Calculated properties

TiNi$_{2}$Al$_{5}$ [Cm] by r2SCAN meta-GGA → enthalpy of formation -0.4 eV per atom
InSb$_{5}$Te$_{9}$ [P3m1] by rVV10 → enthalpy of formation -0.1 eV per atom
ordered In$_{0.25}$Al$_{0.75}$As$_{0.875}$P$_{0.125}$ [P3m1] by SCAN+rVV10 → enthalpy of formation -0.5 eV per atom
BaMnSb$_{2}$O$_{8}$ [C2/m] by r2SCAN meta-GGA → enthalpy of formation -1.8 eV per atom
Rh3Au [Pm-3m] by r2SCAN meta-GGA → enthalpy of formation 0.2 eV per atom
Bi6Se5 [C2/m] by GAM → enthalpy of formation -0.1 eV per atom
Cu$_{5}$HF$_{4}$ [R$\bar{3}$m] by r2SCAN meta-GGA → enthalpy of formation -0.8 eV per atom
CdHg$_{2}$SSe$_{2}$ [Imm2] by r2SCAN meta-GGA → enthalpy of formation -0.4 eV per atom
Cs$_{2}$KCrBrCl$_{5}$ [I4mm] by HSE06 hybrid DFT (remark: doubtful: it includes the strain energy of another functional's geometry) → enthalpy of formation -1.8 eV per atom
BaAgBiTe$_{3}$ [P2$_{1}$/m] by PET-MAD-S 1.6 (machine-learned potential) → enthalpy of formation -0.9 eV per atom
Mg$_{7}$Ga [P$\bar{6}$m2] by r2SCAN meta-GGA → enthalpy of formation 0.0 eV per atom
Y4SbTe3S [Cm] by r2SCAN meta-GGA → enthalpy of formation -1.8 eV per atom
Sr$_{4}$MgO$_{5}$ [I4/mmm] by TPSS (remark: doubtful: it includes the strain energy of another functional's geometry) → enthalpy of formation -2.7 eV per atom
V2Si [I4/mcm] by DFT (PBEsol) → enthalpy of formation -0.5 eV per atom
Bi$_{3}$S$_{4}$ [C2/m] by SCAN+rVV10 → enthalpy of formation -0.3 eV per atom
Co$_{2}$Cu$_{3}$Al$_{3}$ [Pmmm] by PET-OMat-S (machine-learned potential) → enthalpy of formation -0.2 eV per atom
Mo2Fe3Ni4 [C2/m] by r2SCAN meta-GGA (remark: doubtful: it includes the strain energy of another functional's geometry) → enthalpy of formation 0.1 eV per atom
Sc$_{3}$BiSe$_{2}$ [Immm] by rSCAN (remark: doubtful: it includes the strain energy of another functional's geometry) → enthalpy of formation -1.4 eV per atom
ZrRuCoGa [F$\bar{4}$3m] by RPA@r2SCAN (remark: doubtful: it includes the strain energy of another functional's geometry) → enthalpy of formation -0.5 eV per atom
Mo2AlC MAX phase [P63/mmc] by r2SCAN+rVV10 (remark: doubtful: it includes the strain energy of another functional's geometry) → enthalpy of formation -0.2 eV per atom
Ni3GeSe2 [P63/mmc] by BEEF-vdW → enthalpy of formation -0.2 eV per atom
Mo$_{6}$IrRh [Pm$\bar{3}$] by rev-vdW-DF2 → enthalpy of formation 0.0 eV per atom
CrFe$_{5}$Cu$_{2}$ [I4/mmm] by MACE-MPA-0 (machine-learned potential) → enthalpy of formation 0.1 eV per atom
Pd$_{12}$AuPb$_{3}$ [P4/mmm] by HSE06 hybrid DFT (remark: doubtful: it includes the strain energy of another functional's geometry) → enthalpy of formation -0.4 eV per atom